DFT results

Crystal	Symmetry	Method	Result
La2CuSbS5	Ima2	PBE	calculated density 5.30 g cm⁻³; signed distance to the hull of all other phases (positive above) 13 meV atom⁻¹; cohesive energy 4.66 eV atom⁻¹
RbYbO2	R-3m	r2SCAN	computed energy band gap 0.6 eV
Mn2TlSbTe	Cmcm	r2SCAN	average volume per atom 28 Å3/atom
SrCa3S4	Pm-3m	HSEsol	computed minimum vertical gap between the valence and conduction bands 3.24 eV; calculated density 2.95 g cm⁻³; signed distance to the hull of all other phases (positive above) 24 meV atom⁻¹